We ran r²SCAN on Hf2CSb2 (space group P-3m1) and found that its K$_0$ is 49 GPa.
We ran HSE06 on ordered LiCaSb$_{0.75}$As$_{0.25}$ (space group Pmn2$_1$) and found that its calculated bandgap energy is 1.33 eV.
When SiTe$_2$ (silicon ditelluride) (space group I-42d) is calculated with HSE06, the calculated bandgap energy is 2.27 eV.
When a (10-12)-oriented surface of Ti$_2$Be$_3$Ga (space group P6$_3$/mmc) is calculated with r²SCAN, the surface energy γ is 2.29 J m-2.
We ran r²SCAN on B$_6$PoO$_{12}$ (space group R-3) and found that its crystallographic density D$_x$ is 3.20 g/cm3, its E$_{hull}$ (compound itself excluded from the hull) is 133 meV atom⁻¹ and its cohesive energy (E$_{coh}$) is 5.93 eV atom⁻¹.
We ran r2SCAN+rVV10 on MgSnF6 (space group R-3) and found that its average volume per atom is 12.6 Å^3/atom.
We ran r²SCAN on PdPbBi (space group F-43m) and found that its crystallographic density D$_x$ is 11.13 g/cm3, its E$_{hull}$ (compound itself excluded from the hull) is 26 meV atom⁻¹, its cohesive energy (E$_{coh}$) is 3.26 eV atom⁻¹ and its DOS(E$_F$) is 0.70 per eV per atom.
We ran r²SCAN on Ti$_6$Ga$_2$O (space group Fm-3m) and found that its K$_0$ is 146 GPa.